First-principles data

compound	symmetry	system	method	remark	result
Ni at the Cu(111)/TiN(111) coincidence interface with N-terminated TiN	-	lowest-energy site, one solute atom per 0.66 nm², 4:3 surface unit cell match, twist angle 30°, TiN strain -2.4% and -2.4%	r²SCAN	an idealized interface, with no sites tried inside the TiN	r_min(Ni–N) measured from the solute 2.02 Å; r_min(Ni–Cu) measured from the solute 2.51 Å; r_min(Ni–Ti) measured from the solute 2.67 Å; net atomic charge of the Ni solute (Bader) 0.30 e; Hirshfeld magnetic moment of the Ni solute 0.23 Bohr magnetons; volume of the Voronoi polyhedron around the Ni solute 10.6 Å3
Ce in place of Zr at the 180° domain wall on (010) in polar orthorhombic (Pca21) ZrO2	-	with the tetragonal pattern kept and the polar layers in register, charge 0, defect at (0, 0, 0) of the non-polar parent's cell, one defect per 54 Å² of wall	HSE06 on r²SCAN+rVV10 geometries	not checked against measurements	defect–domain-wall binding energy (positive = attractive) 0.242 eV; magnitude of the energy change of the defect from one domain to the other 0.004 eV
Cl atom transfer from adsorbed TaCl4 to the Al-terminated Al3Ta(110) surface, leaving TaCl3*	-	-	rev-vdW-DF2	this method missed its lab check; the program warned about an electronic state	activation energy (E_a) relative to the adsorbed reactant state 0.53 eV
ruthenium (Ru)	P63/mmc, hexagonal	(11-28) slab, stepped surface with (0001) terraces, unreconstructed	r²SCAN+rVV10 on rescaled PBEsol geometries	not checked against measurements; run without spin, though a magnetic state lies lower	surface energy 3.69 J/m2
polar orthorhombic (Pca21) HfO2	-	stress-free, single domain, axis 1 the long one and 3 along the polarization as counted from fluorite	LDA	not checked against measurements	elastic modulus C11 434 GPa; elastic modulus C22 420 GPa; elastic modulus C33 404 GPa; elastic modulus C23 141 GPa; elastic modulus C13 136 GPa; elastic modulus C12 174 GPa
adsorbate-free Y2O3(111) (bixbyite)	-	reaction Y* + 3 HCl(g) + pyridine(g) → Y vacancy holding 3 H + YCl3(py)(g) (py = pyridine) at a top Y atom (originally bonded to 5 O), lateral cell area of 1.94 nm²	r²SCAN+rVV10	not checked against measurements	overall reaction energy per removed atom -1.86 eV
Si(111), with one H on each top Si atom	-	O atom (in ClMoO2; bonded to Mo; one of 2 alike) of the adsorbed product of the step Si-H* + MoO2Cl2 → Si-MoO2Cl* + HCl, coverage 0.87 per nm²	r²SCAN on r²SCAN+rVV10 geometries	the product may have lower forms; less sure, as electrons probably drifted into a level that the hole pulls down	Bader charge of O with the core hole (hole charge included) -0.55 e; increase in the adsorbate's Bader electron population with the core hole (an overestimate of the charge transfer) 0.64
bare GaAs(110) surface	-	surface Ga atom (bonded to 3 As, and to O of the adsorbate; 0.5 Å below the adsorbate-free surface's top heavy atom) beside intact adsorbed MeOH, 0.74 nm⁻² coverage	HSE06 ΔSCF on r²SCAN+rVV10 geometries	its lab check passed, but had no case like this; its calibration, in a metal, may not carry over	binding energy E_b of the gallium 2p3/2 level with respect to the vacuum level of the surface without adsorbates (calibrated to one measured line) 1122.04 eV
densified glassy SiO2	-	one HF molecule, site of lowest insertion energy in one supercell, nearest atom of the unperturbed glass 2.58 Å from its center, tightest contact H–O 1.66 Å	r²SCAN on r²SCAN+rVV10 geometries	not checked against measurements; the glass is a bond-switching model	gas insertion energy E_ins (w.r.t. the free gas, negative for binding) -0.36 eV
gas-phase DEA pathway of Mo(CO)4(NH3) with Mo(CO)3(NH3)⁻ as the ionic fragment and CO as the neutral fragment	-	-	PBE0-D3(BJ)//ωB97X-D3(BJ)	not checked against measurements	thermochemical threshold at 0 K 0.83 eV
O⁺ elimination from VO(OH)2⁺ in vacuum to yield V(OH)2	-	-	ωB97M-V//ωB97X-D3(BJ)	not checked against measurements	energy of dissociation at 0 K 10.56 eV
dissociative electron capture by gaseous IrO2Br to give IrO2⁻ and atomic bromine	-	-	ωB97M-V//ωB97X-D3(BJ)	not checked against measurements	thermochemical threshold at 0 K -0.71 eV
Mo(110), with half a layer of O in threefold hollows (2×1)	-	O atom (bonded to C, and to 2 Mo of the surface; O-C 1.29 Å, O-surface Mo 2.20 to 2.21 Å) of intact adsorbed Mo(CO)6, coverage 0.89 per nm²	r²SCAN ΔSCF on r²SCAN+rVV10 geometries	not checked against measurements; at best metastable, as a reacted form is lower	O 1s XPS chemical shift (work function of the adsorbate-free surface added) from O bound to C in gas-phase molybdenum hexacarbonyl -3.06 eV; initial-state part of the O 1s shift (relative to O bonded to C in gaseous hexacarbonylmolybdenum, after adding the adsorbate-free surface's work function) -0.06 eV; final-state (screening) part of the O 1s shift (relative to O bonded to C in gaseous hexacarbonylmolybdenum, after adding the adsorbate-free surface's work function) -3.00 eV
gas-phase reaction GaH2 → GaH + H	-	-	ωB97M(2)//PBE0-D3(BJ)	not checked against measurements	BDE at 298 K 166.7 kJ mol⁻¹
CH2NH adsorbed on Si-terminated Mo5Si3(110)	-	-	detailed balance with unit sticking on r²SCAN+rVV10//rev-vdW-DF2	the same calculation in rev-vdW-DF2 missed its lab check on binding energies	log10(k_d/s⁻¹) for desorption at 200 °C -6.8; log10(k_d/s⁻¹) for desorption at 300 °C -2.5; log10(k_d/s⁻¹) for desorption at 400 °C 0.6
Cd-for-Sn substitution in a freestanding 1T-phase SnSe2 monolayer	-	-	r²SCAN+rVV10	-	favored charge state with the Fermi energy at the gap centre 0.00 e
Al-substituted Hf site in an a-HfO2 stack with W(110) electrodes on both sides and 6.2 more O per square nanometre	-	interface 1, a-HfO2 side, 3.1 Å from the electrode's surface plane, site bonded to 7 O, 8.8×10¹³ /cm²	PBEsol	one site in one model; includes a wider rearrangement of the stack; only its sign was checked against measurements	change in the barrier to electrons at the gate electrode (positive when the effective work function goes up) 0.14 eV
iridium (Ir)	Fm-3m, cubic	pure shear stress on the (001) plane in the [110] direction	r²SCAN	past the first instability in r2SCAN	relative change in shear-plane spacing at 10.5% shear strain 1.6 %; relative change in shear-plane spacing at 14% shear strain 2.7 %; relative change in shear-plane spacing at 17.5% shear strain 4.2 %; relative change in shear-plane spacing at 21% shear strain 6.0 %
amorphous Si3N4, surface groups: 4.3 NH2/nm² + 4.3 NH/nm²	-	dimethylbis(methylcyclopentadienyl)hafnium adsorbed on a full inhibitor layer of acetylacetone (enol) (bound by Hacac + NH2* → C5H7O2* + NH3; 3.4 per nm²), less one molecule per cell,, lateral cell area: 1.16 nm²	transition-state theory on optB88-vdW//r²SCAN+rVV10	not checked against measurements; one patch of a glass that a learned potential made; the slab has a lower form; with estimated vibrations	Arrhenius activation energy for molecular desorption (250 °C) 1.05 eV; log10(k_des/s⁻¹) for molecular desorption at 150 °C 5.8; log10(k_des/s⁻¹) for molecular desorption at 250 °C 8.2; log10(k_des/s⁻¹) for molecular desorption at 350 °C 9.8
monoclinic ZrO2	P21/c	Sr on Zr's site	r²SCAN with HSE06 band edges + a polaron self-interaction correction	a charge may not be stable	E_ZPL (electron capture, initial charge -1) 3.92 eV; lattice reorganization energy λ (e⁻ capture, initial q = -1) 1.29 eV; average vibrational quantum for electron capture by a centre of charge -1 66 meV; lower-bound estimate of the Huang–Rhys parameter S for electron trapping in charge state -1 19.6; classical NMP barrier (e⁻ capture, initial charge state -1) 1.34 eV; emission linewidth at 300 K for electron capture by the -1 charge state 0.74 eV
Si3H8 adsorbed on Mo/Si-terminated tetragonal MoSi2(110)	-	-	detailed balance with unit sticking on optB88-vdW//rev-vdW-DF2	the same calculation in rev-vdW-DF2 missed its lab check on binding energies; an adsorbate has partly split	log10(k_d/s⁻¹) for desorption at 200 °C -11.1; log10(k_d/s⁻¹) for desorption at 300 °C -5.8; log10(k_d/s⁻¹) for desorption at 400 °C -2.1
dissociative electron capture by gaseous As(O)H to give AsH⁻ and atomic oxygen	-	-	PBE0-D3(BJ)//ωB97X-D3(BJ)	not checked against measurements	thermochemical threshold at 0 K 3.38 eV
OH-covered Cu2O(100) (5.6 bridging OH per nm²), a model for native Cu oxide	-	pyridine adsorbed, lateral cell area: 1.43 nm²	transition-state theory on optB88-vdW//r²SCAN+rVV10	not checked against measurements	Arrhenius activation energy for molecular desorption (250 °C) 0.67 eV; log10(k_des/s⁻¹) for molecular desorption at 150 °C 8.2; log10(k_des/s⁻¹) for molecular desorption at 250 °C 9.8; log10(k_des/s⁻¹) for molecular desorption at 350 °C 10.8; log10(k_des/s⁻¹) for molecular desorption at 450 °C 11.5
bulk SiGe (F-43m) in which 1.56% of the germanium sites are occupied by aluminum (impurity density 3.7×10²⁰ cm⁻³)	-	chemically ordered alloy, periodic neutral impurities, r2SCAN lattice of the undoped host, spin-orbit coupling neglected	TASK on r²SCAN geometries	not checked against measurements	E_V − E_F (undoped host with the same number of holes in jellium) 0.213 eV
TiN(111) with a mixed O/OH termination (O:OH = 2:1) filling all sites of the next N layer	-	C atom (bonded to 3 C) of intact adsorbed benzaldehyde, 1.08 nm⁻² coverage	RPBE ΔSCF on r²SCAN+rVV10 geometries	its lab check passed, but had no case like this; an idealized termination; a bond of the surface opens	carbon 1s electron binding energy below the Fermi level after calibration against a single experimental peak 284.70 eV
superlattice built from repeated rutile TiO2/ZrO2 (110) bilayers	-	3 and 1 cation planes in turn, stress-free, space group P1, the ideal rutile cell's axes a ≤ b	LDA	not checked against measurements; the rutile cell can't hold a distortion that may lower it; functionals give different space groups; undoped rutile TiO2 comes out much too soft	average Ti polar off-centering along a 0.022 Å; average Ti polar off-centering along b 0.022 Å; average polar displacement of Ti along c 0.024 Å
the gas-phase reaction Fe(vtms)(CO)4 → Fe(vtms)(CO)3 + CO	-	vtms: vinyltrimethylsilane	PBE0-D3(BJ)	this method missed its lab check; a ground state's spin is unsure	BDE at 298 K 136.1 kJ mol⁻¹; reaction entropy at 298 K and 1 bar 149 J/(mol K)
gas-phase dissociative electron attachment e⁻ + WF5(SMe) → WF4(SMe) + F⁻	-	-	r²SCAN-D4//ωB97X-D3(BJ)	not checked against measurements	thermochemical threshold at 0 K 1.20 eV
aqueous half-reaction [IrCl6]²⁻ + e⁻ ⇌ [IrCl6]³⁻	-	-	ωB97M-V/SMD//B3LYP-D4 with 12 explicit outer waters	the method's mean absolute error on like measurements is 0.19 V	standard reduction potential on the SHE scale 1.22 V
bare cubic TaN(100), distorted	-	Cl atom (bonded to Ta of the surface) of reacted SiMe3Cl (split into C3H9Si (on Ta) and Cl (on Ta)), coverage 0.65 per nm²	r²SCAN on r²SCAN+rVV10 geometries	the thin slab distorts; the surface is metastable, as it has a lower form; other products may be lower	ground-state Bader charge of Cl -0.67 e; Bader charge of Cl with the core hole (hole charge included) -0.01 e; increase in the adsorbate's Bader electron population with the core hole (an overestimate of the charge transfer) 0.41
rock-salt magnesium oxide	-	Ti-on-Mg substitution neighboring a vacant Mg site, at the global minimum of its migration energy profile	r²SCAN	not checked against measurements	Ω_rel at q = 0 0.8 Å3
gaseous Al(OH)	-	name: hydroxoaluminium	ωB97M-V without VV10//ωB97X-D3(BJ)	-	molecular dipole moment 0.77 D